First-principles data

Calculations on a F-for-O substitution neighboring an Y-for-Al substitution in corundum (Al₂O₃) (net charge +1 e) with r2SCAN (remark: such values missed their lab check) yield an initial-state O 1s core-level binding energy shift relative to the pristine crystal for an atom 3.3 Å from the defect center (higher value of 2 inequivalent site types at that distance) of 0.53 eV, an initial-state O 1s core-level shift ΔE_B with respect to the perfect crystal for the atom at 3.5 Å from the defect centre of 0.56 eV, an initial-state contribution to the O 1s XPS binding-energy shift from the pristine crystal, averaged over 2 atoms 3.6 Å from the defect centre of 0.43 eV, an initial-state O 1s core-level shift ΔE_B with respect to the perfect crystal for the atom at 3.8 Å from the defect centre of 0.44 eV and an initial-state contribution to the O 1s XPS binding-energy shift from the pristine crystal, averaged over 2 atoms 4.0 Å from the defect centre of 0.51 eV.
With PBEsol on rescaled r²SCAN geometries, we obtain for a freestanding [001]-oriented nanowire, 0.94 nm in diameter, of Al₃Hf [I4/mmm] (tI8 D0₂₂ lattice, 36 atoms per period, as Al₂₇Hf₉, at 300 K, current parallel to the wire) (remark: not checked against measurements; partly reconstructed from the ideal cut; a lower structure may have been missed) a ballistic Landauer conductance of 2.15 G₀, a G_ballistic/A of 0.241 ×10¹⁵ S/m², a ballistic conductance per unit area relative to bulk of 0.509 and a conductivity relative to bulk at the same constant relaxation time of 0.141.
With r2SCAN, we obtain for Pca2₁ Hf₀.₅Zr₀.₅O₂ with 6.25% Lu on cation sites, compensated by vacancies on 1.56% of O sites (Hf₁₅Zr₁₅Lu₂O₆₃ SQS supercell, one configuration, matched to the polar phase's (001) plane at 0% biaxial strain, own lowest-energy orientation) (remark: not checked against measurements) a shortest pseudocubic lattice parameter of 5.062 angstrom, an intermediate pseudocubic lattice parameter of 5.101 angstrom and a largest pseudocubic lattice parameter of 5.272 angstrom.
Calculations on Sn substituting for Al at the Σ3 (111)[1-10] symmetric tilt grain boundary in CsCl-type RuAl (one solute atom per 0.62 nm²) with r2SCAN (remark: not checked against measurements) yield an energy of the solute at its most stable segregation site minus that on a substitutional site in bulk RuAl of -0.29 eV.